| Crystal | Space group | Functional | Average volume per atom [A^3/atom] |
|---|---|---|---|
| Sr4Ti2MoRuO12 | I4/mmm | HSE12s | 11.9 |
| Ti2MoWGe4Si4 | C222 | HISS | 14.3 |
| Hf3B2 | P4/mbm | HSE06 | 14.7 |
| Pb8Cd2Te3SSe6 | Pm | PBEsol | 28.4 |